## Ga5Al2PAs6 (#160)
HSE06 results
calculated smallest direct gap: 1.798 eV